Simulation summary

Within SevenNet-l3i5 (machine-learned potential), Y4In5Se3 (#12) is found to have an enthalpy of formation of -0.94 eV atom⁻¹.
Within GGA-PBEsol, a (110)-cut slab of TiPt (about 8 Å thick, with Pd for the outermost Pt) is found to have a nearest-neighbor distance averaged over all atoms of 2.550 Å, a vertical distance between the top and bottom atoms of 6.903 Å and a nearest-neighbour separation between a substitutional atom and the host film of 2.506 Å.
The (100) surface of Ba2TaS2Se2 (I4/mmm) (11.9 Å film) was studied in HSEsol (remark: doubtful: it includes the strain energy of another functional's geometry), where its surface formation energy equals 0.58 J/m².
The point defect Ca_Mg in MgSc3Ir2 (#123) (1 in 4) was studied in r²SCAN+SOC, where its substitution energy E_sub equals 0.73 eV.
Within HISS, HfTi4C5 (#12) is found to have a calculated energy gap of 0.00 eV.
Within r²SCAN+D3(BJ), Hf3ZrS6Se2 (P3m1) is found to have a unit-cell parameter a of 3.669 Å and a cell length c of 23.81 Å.
The (100) face of CsTiSeS2 (#2) (21.5 Å film) was studied in r2SCAN meta-GGA, where its calculated energy gap equals 1.10 eV.
The neutral point defect Vac_Ta (6-fold site) in Ta6CoC3S6 (#12) (32-atom cell) was studied in GGA-PBEsol, where its mean density of states in a window of roughly ±0.4 eV centred on E_F equals 0.385 states/eV per atom, its total magnetization of the cell equals 0.000 μ_B and its largest atomic spin magnetic moment equals 0.000 μ_B.
A 2D sheet of indium(III) telluride (#12) (1 layer) was studied in DFT-LDA, where its E_vac − E_VBM equals 5.03 eV.
Within GGA-PBEsol, the (11-20) face of Rb4BeP2 (#166) (11.5 Å film) is found to have an E_vac − E_VBM of 2.42 eV.
La8Al2Sb2Se3S (#12) was studied in r2SCAN meta-GGA, where its calculated energy gap equals 0.00 eV.
A neutral Pt vacancy in Y4PtSe2S (P2/m) (32-atom cell, from the pure elements) was studied in r²SCAN+SOC (remark: doubtful: it includes the strain energy of another functional's geometry), where its defect formation energy equals 2.86 eV.
Mg substituting for Zn (next to 4 Sc, 3 Zn and 4 Zr) in Sc2Zr3Zn2 (R3m) (1 in 8) was studied in BEEF-vdW (remark: doubtful: it includes the strain energy of another functional's geometry), where its substitution energy E_sub equals 0.67 eV.
Within PBEsol+SOC, Sr2Ag6In (#164) is found to have a mean density of states in a window of roughly ±0.4 eV centred on E_F of 0.425 states/eV per atom.
Y2CoZn (Fm-3m) was studied in r2SCAN meta-GGA, where its mean density of states in a window of roughly ±0.4 eV centred on E_F equals 0.680 states/eV per atom.
The (001) face of CaIrIn4 (#51) (22.3 Å film) was studied in HSEsol, where its calculated energy gap equals 0.00 eV.
Within r2SCAN meta-GGA, In5AlP4Sb2 (#25) is found to have a unit-cell parameter a of 4.264 Å, a lattice parameter b of 12.87 Å and a cell length c of 6.048 Å.
Within HSE06 hybrid DFT, InGa2AlAs4 (#82) is found to have a calculated max. energy gap near E_F of 1.444 eV and a calculated energy gap between occupied and unoccupied states of 1.444 eV.
Within HSE06 hybrid DFT, the point defect Ge_Al in AgAlSSe (#24) (1 in 8) is found to have a calculated max. energy gap near E_F of 1.479 eV and a calculated energy gap between occupied and unoccupied states of 0.000 eV.
Within HSEsol, GdAgSi (#189) is found to have a calculated energy gap of 0.00 eV.
Within r2SCAN meta-GGA, the (110) surface of HfTi2C2N (I4mm) (6.6 Å film) is found to have a work function Φ of 3.49 eV.
Sb4O2S2TeSe (#8) was studied in rev-vdW-DF2, where its electron effective mass equals 0.26 mₑ.
Within DFT-LDA, the (100) face of Au3InSb2 (#139) (7.9 Å film) is found to have a work function Φ of 4.68 eV.
Within SCAN+rVV10, the point defect As_Te (site 2 of 4) in Hf4ZrSe6Te4 (#156) (1 in 12) is found to have a mean density of states in a window of roughly ±0.4 eV centred on E_F of 0.192 states/eV per atom.
Pb substituting for Te (site 1 of 5) in Ga7Te10 (R32) (1 in 20) was studied in AM05 (remark: doubtful: it includes the strain energy of another functional's geometry), where its substitution energy E_sub equals 1.70 eV.
Zr6MnSn2 (#189) was studied in OFR2, where its mean density of states in a window of roughly ±0.4 eV centred on E_F equals 1.028 states/eV per atom.
PtPd3Te8 (#164) was studied in TM, where its mean density of states in a window of roughly ±0.4 eV centred on E_F equals 0.471 states/eV per atom.
The (101) face of Nb5W4Mo (#123) (12.6 Å film) was studied in HSE06 hybrid DFT, where its calculated energy gap equals 0.00 eV.
Within GGA-PBEsol, the (010) face of Al2Si2O7 (#14) (9.3 Å film) is found to have a conduction band minimum below the vacuum level of 3.77 eV.
SrNi2Si2N (#139) was studied in GGA-PBEsol (remark: without LO-TO splitting), where its maximum zone-center phonon frequency (no LO-TO splitting) equals 940 1/cm.
The (11-20) face of Rb4PtAs2 (#166) (5.8 Å film) was studied in HSE06 hybrid DFT, where its work function Φ equals 1.38 eV.
The point defect S_Se (site 2 of 4) in Hg5Zn2Se7 (#1) (1 in 14) was studied in GGA-PBEsol, where its substitution energy E_sub equals -0.04 eV.